According to DFT-r2SCAN, C in place of Si at the Σ3 (112)[1-10] symmetric tilt boundary of CaF2-structure CoSi₂ (Si-site substitution at the site of greatest compression, GB area per solute 1.04 nm²) (remark: not checked against measurements) has a segregation energy relative to a substitutional site in bulk CoSi₂ (negative = favorable segregation) of -0.31 eV.